Calculated properties

rhombohedral GaAlO3 (R3c) by LDA => volume 9 Å^3/atom
hexagonal TaSe2 (P63/mmc), freestanding sheet, 1L nanosheet by PBE+D3(BJ) => average nearest-neighbor distance 2.600 Å, thickness between the outermost atoms 3.360 Å, lattice constant a 3.437 Å
monoclinic TiTaGeSi3 (C2), (100)-oriented surface, film thickness 4.3 Å by PET-OMAD-S (machine-learned potential) => surface formation energy 1.7 J/m²
rhombohedral Ti2Si3C5 (R3m) by PBEsol => calculated widest DOS gap near the Fermi level EF 0.940 eV, calculated electronic gap between occupied and empty levels 0.940 eV
monoclinic MgZn4S2O3 (Cm) by r2SCAN => average distance from O to its 4 nearest neighbors 2.008 Å, average distance from S to its 4 nearest neighbors 2.314 Å
tetragonal NaFeAs (P4/nmm), neutral Na vacancy, 24-site supercell by LAK (remark: doubtful: the cells may be in different spin or electronic states, so their differences needn't come from the stated change) => total magnetization of the cell 24.5 μB
rock-salt ZrN (Fm-3m), (001) surface, 18.2 Å film by PBE (remark: doubtful: it includes the strain energy of another functional's geometry) => surface formation energy 1.3 J/m²
monoclinic NbMoS4 (Cm), Ta-for-Nb substitution, doped with 16.7% tantalum by r2SCAN+D3(BJ) => lattice constant a 12.18 Å, length of lattice vector b 3.262 Å, c-axis lattice parameter 5.653 Å, mean dopant-site bond length (CN = 6) 2.443 Å, change in average atomic volume 0.070 %